Computed values

- water-solvated [Ca(C₆H₆O₇)(H₂O)₅] complex, dodecahedral, singlet, ligand bound by 1 alcohol OH and 2 carboxyl O, protonated at carboxyl O and coordinated alcohol O; ligand, in any protonation state: citrate: ωB97M-V/SMD//B3LYP-D4 with no outer waters HOMO energy -9.896 eV, E(LUMO) (may correspond to a diffuse state) 0.473 eV, ΔE_solv (continuum model) -328.3 kJ/mol, dipole magnitude 33.13 D